Simulation summary

With transition-state theory on HSE06-D3(BJ)//r2SCAN+rVV10, we obtain for the reaction SiH3* → SiH2* + H* (decomposition of an adsorbed fragment; the group's H moves to a surface Si atom that is bonded to its site) at the two atoms of one dimer (Si-SiH3 and bare Si) on 3C-SiC(001) (2×1), H-covered apart from the site (1.52 nm² cell) (remark: r2SCAN+rVV10 missed its lab check on barriers) a log₁₀ of the first-order rate constant for barrier crossing at 1100 °C, in s⁻¹ of 9.2, a log₁₀ of the first-order rate constant for barrier crossing at 1350 °C, in s⁻¹ of 9.8 and a log₁₀ of the first-order rate constant for barrier crossing at 1600 °C, in s⁻¹ of 10.2.

With transition-state theory on ωB97M-V//r2SCAN+rVV10 with a CCSD(T) cluster correction, we obtain for the reaction O-H* + InMe3 → O-InMe2* + CH4 (first ligand exchange) on SiO₂(0001) α-quartz surface bearing 9.7 geminal silanols/nm² (1.44 nm² cell) (remark: r2SCAN+rVV10 missed its lab check on barriers) a log10 of the surface reaction rate constant in s⁻¹, starting from the adsorbed state, at 300 °C of 7.0 and a log10 of the surface reaction rate constant in s⁻¹, starting from the adsorbed state, at 400 °C of 7.8.

Calculations on the reaction PH2C(CH3)3(g) → PHC(CH3)3* + H* (dissociative adsorption) at two atoms of one trimer (bare As and bare As) on GaAs(111)B-2×2 free of foreign adsorbates (1.66 nm² cell) with transition-state theory on ωB97M-V//r2SCAN+rVV10 (remark: r2SCAN+rVV10 missed its lab check on barriers) yield a log10 of the surface reaction rate constant in s⁻¹, starting from the adsorbed state, at 400 °C of -7.9, a log10 of the surface reaction rate constant in s⁻¹, starting from the adsorbed state, at 550 °C of -4.1 and a log10 of the surface reaction rate constant in s⁻¹, starting from the adsorbed state, at 700 °C of -1.4.

With transition-state theory on ωB97M-V//r2SCAN+rVV10, we obtain for the reaction O-H* + O-InMe(dmp)* → (O)2In(dmp)* + CH4 (later ligand exchange; following O-H* + InMe2(dmp) → O-InMe(dmp)* + CH4; the grafted In is bonded to one O and one OH of the surface; dmp = 3-dimethylaminopropyl) on bixbyite-structure In₂O₃(111) surface hydroxylated with 3.4 bridge-bonded OH per nm² (1.78 nm² cell) (remark: r2SCAN+rVV10 missed its lab check on barriers; a lower path may exist; may be largely strain) a log₁₀ of the first-order rate constant for barrier crossing at 100 °C, in s⁻¹ of -12.3, a log₁₀ of the first-order rate constant for barrier crossing at 200 °C, in s⁻¹ of -6.8, a log₁₀ of the first-order rate constant for barrier crossing at 300 °C, in s⁻¹ of -3.2 and a log₁₀ of the first-order rate constant for barrier crossing at 400 °C, in s⁻¹ of -0.7.

Calculations on the reaction InMe2* → InMe* + Me* (further dissociation; following InMe3 → InMe2* + Me*; the grafted In is bonded to two O of the surface) on bare monoclinic-phase HfO₂(-111) (1.31 nm² cell) with transition-state theory on r2SCAN+rVV10 (remark: not checked against measurements) yield a base-10 logarithm of the rate constant in s⁻¹ for crossing the activation barrier at 100 °C of -2.8, a base-10 logarithm of the rate constant in s⁻¹ for crossing the activation barrier at 200 °C of 0.2, a base-10 logarithm of the rate constant in s⁻¹ for crossing the activation barrier at 300 °C of 2.2 and a base-10 logarithm of the rate constant in s⁻¹ for crossing the activation barrier at 400 °C of 3.7.

With transition-state theory on rev-vdW-DF2//r2SCAN+rVV10, we obtain for the etch step (*N)2(*NH)SiCl + HF(g) + HF(g) → (*N)2SiClF + *NH2 + HF(g) (HF breaking the Si-N back bond (to *NH), with a second HF as the proton's relay) on β-Si₃N₄(0001) with a mixed termination of 6.0 NH and 6.0 Cl per nm² (1.50 nm² cell) (remark: r2SCAN+rVV10 missed its lab check on barriers; a higher saddle may lie on the way; the path runs on past a lower adduct; the products lie above the transition state) a log10 k (k in s⁻¹, reaction from the adsorbed state, 25 °C) of -15.5, a log10 k (k in s⁻¹, reaction from the adsorbed state, 250 °C) of -3.8 and a log10 k (k in s⁻¹, reaction from the adsorbed state, 600 °C) of 2.4.

Calculations on the reaction Sb (adatom) + As (top layer) → Sb (top layer) + As (adatom) (an adatom's exchange into the top layer) on InAs(110) clean surface (1.57 nm² cell) with transition-state theory on r2SCAN+rVV10 (remark: not checked against measurements) yield a log₁₀ of the first-order rate constant for barrier crossing at 400 °C, in s⁻¹ of 6.7, a log₁₀ of the first-order rate constant for barrier crossing at 550 °C, in s⁻¹ of 7.8 and a log₁₀ of the first-order rate constant for barrier crossing at 700 °C, in s⁻¹ of 8.5.

Calculations on the reaction Cl* + H* → HCl(g) (recombinative desorption) at two top atoms that face each other across a trough (In-Cl and As-H) on otherwise adsorbate-free InAs(110) surface (1.57 nm² cell) with transition-state theory on ωB97M-V//r2SCAN+rVV10 (remark: r2SCAN+rVV10 missed its lab check on barriers; the products lie above the transition state) yield a log₁₀ of the first-order rate constant for barrier crossing at 400 °C, in s⁻¹ of 7.4, a log₁₀ of the first-order rate constant for barrier crossing at 550 °C, in s⁻¹ of 8.3 and a log₁₀ of the first-order rate constant for barrier crossing at 700 °C, in s⁻¹ of 8.9.